[SevenNet-0 (machine-learned potential)] Zn2Ti2SnO8 (space group C2/m, no. 12): VRH shear modulus G = 44.05 GPa, Hill-averaged Young's modulus = 118.2 GPa, polycrystalline Poisson's ratio ν (Hill average) = 0.342, speed of sound (longitudinal, polycrystalline) = 6.042 km s⁻¹, transverse acoustic velocity vT in polycrystalline form = 2.961 km s⁻¹, elastic-constant Debye temperature TD = 432.1 K
[SevenNet-0 (machine-learned potential)] CoPtAgCu (space group Pmm2, no. 25): VRH shear modulus G = 22.33 GPa, Hill-averaged Young's modulus = 63.84 GPa, polycrystalline Poisson's ratio ν (Hill average) = 0.429, speed of sound (longitudinal, polycrystalline) = 3.828 km s⁻¹, transverse acoustic velocity vT in polycrystalline form = 1.347 km s⁻¹, elastic-constant Debye temperature TD = 187.6 K
[PET-OMat-S (machine-learned potential)] LaNiPd3In (space group R3m, no. 160): VRH shear modulus G = 30.74 GPa, Hill-averaged Young's modulus = 84.38 GPa, stiffness matrix element C11 = 158.4 GPa, stiffness matrix element C12 = 93.16 GPa, stiffness matrix element C13 = 74.96 GPa, stiffness matrix element C33 = 189.1 GPa
[PET-MAD-S 1.6 (machine-learned potential)] Pd2Cd (space group P63/mmc): VRH shear modulus G = 25.66 GPa, Hill-averaged Young's modulus = 72.33 GPa, stiffness matrix element C11 = 192.9 GPa, stiffness matrix element C12 = 133.7 GPa, stiffness matrix element C13 = 70.67 GPa, stiffness matrix element C33 = 260.2 GPa
[MACE-MPA-0 (machine-learned potential)] Mn2CoPt2Ni (space group P4mm) (remark: not the ground state): VRH shear modulus G = 71.14 GPa, Hill-averaged Young's modulus = 188.1 GPa, stiffness matrix element C11 = 255.7 GPa, stiffness matrix element C12 = 92.97 GPa, stiffness matrix element C13 = 167.0 GPa, stiffness matrix element C33 = 238.5 GPa
[MACE-MPA-0 (machine-learned potential)] V4C2InSn (space group P-6m2): VRH shear modulus G = 67.04 GPa, Hill-averaged Young's modulus = 172.7 GPa, stiffness matrix element C11 = 269.2 GPa, stiffness matrix element C12 = 103.8 GPa, stiffness matrix element C13 = 73.65 GPa, stiffness matrix element C33 = 202.5 GPa
[SevenNet-0 (machine-learned potential)] ErFeC2 (space group Amm2, no. 38): VRH shear modulus G = 60.56 GPa, Hill-averaged Young's modulus = 161.5 GPa, polycrystalline Poisson's ratio ν (Hill average) = 0.334, speed of sound (longitudinal, polycrystalline) = 5.323 km s⁻¹, transverse acoustic velocity vT in polycrystalline form = 2.659 km s⁻¹, elastic-constant Debye temperature TD = 388.2 K
[PBEsol] SnSi5C6 (space group P-4m2, no. 115): VRH shear modulus G = 159.5 GPa, Hill-averaged Young's modulus = 379.6 GPa, stiffness matrix element C11 = 456.4 GPa, stiffness matrix element C12 = 27.99 GPa, stiffness matrix element C13 = 130.9 GPa
[optB86b-vdW] NaLi2LaBi2 (space group P-3m1, no. 164): VRH shear modulus G = 28.69 GPa, Hill-averaged Young's modulus = 68.18 GPa, stiffness matrix element C11 = 80.34 GPa, stiffness matrix element C12 = 15.29 GPa, stiffness matrix element C13 = 19.18 GPa
[PET-OMat-S (machine-learned potential)] Cs4Cu4Tl4BiSb3 (space group R3m, no. 160): VRH shear modulus G = 11.29 GPa, Hill-averaged Young's modulus = 28.80 GPa, stiffness matrix element C11 = 44.93 GPa, stiffness matrix element C12 = 19.77 GPa, stiffness matrix element C13 = 11.72 GPa, stiffness matrix element C33 = 26.37 GPa
[PET-OMat-S (machine-learned potential)] AgNi8In3 (space group R3m): VRH shear modulus G = 39.87 GPa, Hill-averaged Young's modulus = 109.0 GPa, stiffness matrix element C11 = 195.3 GPa, stiffness matrix element C12 = 110.5 GPa, stiffness matrix element C13 = 104.7 GPa, stiffness matrix element C33 = 194.1 GPa
[PET-OMat-S (machine-learned potential)] Na2InAlTe4 (space group I-4, no. 82) (remark: doubtful: it relaxed to a cell whose proportions differ from the given one's by over 8%): VRH shear modulus G = 7.16 GPa, Hill-averaged Young's modulus = 19.29 GPa, stiffness matrix element C11 = 35.45 GPa, stiffness matrix element C12 = 17.78 GPa, stiffness matrix element C13 = 18.43 GPa, stiffness matrix element C33 = 20.28 GPa
[PET-OMat-S (machine-learned potential)] ZrVN2 (space group P3m1): VRH shear modulus G = 117.9 GPa, Hill-averaged Young's modulus = 302.3 GPa, stiffness matrix element C11 = 359.2 GPa, stiffness matrix element C12 = 145.4 GPa, stiffness matrix element C13 = 173.8 GPa, stiffness matrix element C33 = 380.5 GPa
[PET-OMat-S (machine-learned potential)] ScAgSn2Se4 (space group P-1, no. 2), P-1-type ordering: VRH shear modulus G = 14.68 GPa, Hill-averaged Young's modulus = 39.38 GPa, maximum zone-centre phonon frequency ω_max of the modelled cell = 213.7 cm^-1, energy difference ΔE with respect to the P2/m ordered configuration = -26.52 meV/atom, polycrystalline Poisson's ratio ν (Hill average) = 0.341, speed of sound (longitudinal, polycrystalline) = 3.247 km s⁻¹
[PET-OMat-S (machine-learned potential)] SrPdAl (space group P-62m, no. 189): VRH shear modulus G = 18.88 GPa, Hill-averaged Young's modulus = 51.01 GPa, stiffness matrix element C11 = 68.00 GPa, stiffness matrix element C12 = 46.19 GPa, stiffness matrix element C13 = 49.91 GPa, stiffness matrix element C33 = 95.99 GPa
[PET-OMat-S (machine-learned potential)] La6InGe2 (space group P-62m, no. 189): VRH shear modulus G = 16.03 GPa, Hill-averaged Young's modulus = 42.81 GPa, stiffness matrix element C11 = 63.85 GPa, stiffness matrix element C12 = 40.09 GPa, stiffness matrix element C13 = 30.73 GPa, stiffness matrix element C33 = 60.80 GPa